Computed values

N12-SX gives SnK₂Se₃ (P-1) a computed widest gap near the Fermi level of 2.720 eV and a computed gap between filled and empty levels of 2.720 eV.
r2SCAN meta-GGA predicts that a neutral Ti_Mg center in Fe₄TiMg (F-43m) (24 atoms per supercell) (remark: doubtful) has a density of states within about 0.4 eV of the Fermi level of 0.650 states/eV per atom, a spin polarisation near the Fermi level of -35.17 %, a net spin moment of the cell of 28.52 μB and a largest spin moment on one atom of 2.526 μB.